DFT results

According to r2SCAN meta-GGA, the β-Ga2O3(010)–WN interface has an interface energy of 0.53 J/m².
At the r2SCAN meta-GGA level, the Si(111)–TaNi3 interface shows an interface energy of -0.04 J/m².
At the r2SCAN meta-GGA level, the AlAs(001)–NbCrN interface shows an interface energy of 0.61 J/m².
At the r2SCAN meta-GGA level, the Ge(111)–ScRu interface shows an interface energy of -0.40 J/m².
At the r2SCAN meta-GGA level, the 6H-SiC(000-1)–VAu2 interface shows an interface energy of 1.29 J/m².
According to r2SCAN meta-GGA, Ru on BP(110) has an interface energy of 1.77 J/m².
At the r2SCAN meta-GGA level, the ZnO(000-1)–Ni3Sb interface shows an interface energy of 1.18 J/m².
At the r2SCAN meta-GGA level, the β-Ga2O3(-201)–TiSi interface shows an interface energy of -0.67 J/m².
At the r2SCAN meta-GGA level, the Si(001)–C49-TiSi2 interface, with segregated In shows an interface energy of 1.67 J/m².
At the r2SCAN meta-GGA level, the ZnO(000-1)–NbGe2 interface shows an interface energy of 1.70 J/m².
At the r2SCAN meta-GGA level, the 4H-SiC(0001)–Hf5Sn3 interface shows an interface energy of 1.43 J/m².
At the r2SCAN meta-GGA level, TiAl on BeTe(110) shows an interface energy of 0.46 J/m².
According to r2SCAN meta-GGA, the AlGaAs2(001)–VNi3 interface has an interface energy of 1.05 J/m².
At the r2SCAN meta-GGA level, the GaP(110)–Be interface shows an interface energy of 1.81 J/m².
According to r2SCAN meta-GGA, the InGaP2(001)–HfSi2 interface has an interface energy of -0.47 J/m².
At the r2SCAN meta-GGA level, the Ga2AsP(110)–GdB6 interface shows an interface energy of 1.17 J/m².